## underdense amorphous InGaZnO4 of density 4.75 g/cm³, In atom (with a share of the trapped electrons; neighbours O at 2.15, 2.19 and 2.33 Å; nearest metal In at 2.87 Å; 2.96 Å from the defect) at an O vacancy holding one H (charge -1; as H on metal; the missing O was bonded to 2 In, 1 Ga and 1 Zn; nearest metals Ga at 1.7 Å, Zn at 2.6 Å, In at 2.6 Å, In at 3.0 Å and Zn at 3.4 Å)
LAK ΔSCF on r²SCAN geometries results
remark: not checked against measurements; a learned potential made the glass; it may ionize in a larger cell; metals trap two of the electrons, and in HSE06 such forms are almost never as stable as charge +1; includes a lasting rearrangement of the glass; without the cell's charged background, about 0.2 eV higher per unit of positive charge
In 3d core-level shift (CLS) from the mean In binding energy in the pristine film: -0.68 eV